Computed values

compound, space group, system, functional, "log10 of F's tracer diffusion coefficient (or its upper limit) at 800 K in the perfect crystal, in dynamics under a potential corrected by DFT [cm²/s]", log ionic conductivity of F (or its upper limit) at 800 K in the perfect crystal [log₁₀ of S/cm], "activation energy of F's diffusion in the perfect crystal, in dynamics under a potential corrected by DFT [eV]"
BaSnF4, P4/nmm, "element: F, temperature: 800, vacancies: 0", "PET-MAD corrected by r²SCAN+U, by classical dynamics", -5.48, -0.23, 0.43